| formula | case | method | kinetic energy of the OH along the normal (at 6.23 fs) [eV] | kinetic energy of the OH along the normal (at 13.83 fs) [eV] | kinetic energy of the OH along the normal (at 22.8 fs) [eV] | kinetic energy of the OH along the normal (at 34.8 fs) [eV] | kinetic energy of the OH along the normal (at 49.8 fs) [eV] | kinetic energy of the OH along the normal (at 66.3 fs) [eV] |
|---|---|---|---|---|---|---|---|---|
| 2×1 reconstructed Si0.5Ge0.5(100) surface, each dimer atom bearing one H, with O added at a density of 13.1 per square nanometre | recoil ejection of OH from the surface, T = 0 K, supercell area 1.22 nm², one trajectory following a 7.268 eV outward normal recoil of the whole OH species, with its O atom 0.26 Å deeper than the topmost atom and 1 O–Si bond to the surface | r2SCAN molecular dynamics | 5.34 | 3.14 | 1.83 | 1.22 | 0.94 | 0.79 |